DFT results

When Ca₂PdAuAl₄ (Amm2) is calculated with r2SCAN meta-GGA, the density of states at the Fermi level is 0.36 per eV per atom.

When Zr₄PdZn (P4/mmm) is calculated with r2SCAN meta-GGA, the density of states at the Fermi level is 0.66 per eV per atom.

We ran r2SCAN+rVV10 on Cs₂Pd₂Au (R-3m) and found that its density of states at the Fermi level is 0.52 per eV per atom.

When Ca₄MgAu (F-43m) is calculated with r2SCAN meta-GGA, the density of states at the Fermi level is 0.92 per eV per atom.

We ran r2SCAN meta-GGA on ordered Zr₃In₀.₅Al₀.₅ (P4/mmm) and found that its density of states at the Fermi level is 0.69 per eV per atom.

When MgHfCo4 (F-43m) is calculated with r2SCAN meta-GGA, the density of states at the Fermi level is 1.20 per eV per atom.

When NpFe2Si2 (I4/mmm) is calculated with r2SCAN meta-GGA, the density of states at the Fermi level is 0.44 per eV per atom.

We ran r2SCAN meta-GGA on NiRh2S4 (Fd-3m) and found that its density of states at the Fermi level is 0.50 per eV per atom.